{"formula": "ZrRhGe", "sg": "Pnma", "xc": "r2SCAN+rVV10", "density ρ [g/cc]": 8.91, "ΔE vs. competing phases [meV/atom]": -89, "cohesive energy per atom [eV atom⁻¹]": 6.31, "Fermi-level density of states [per eV per atom]": 0.61}
{"formula": "cubic Sm₃BiO₆", "sg": "#206", "xc": "r2SCAN+rVV10", "density ρ [g/cc]": 7.64, "ΔE vs. competing phases [meV/atom]": 26}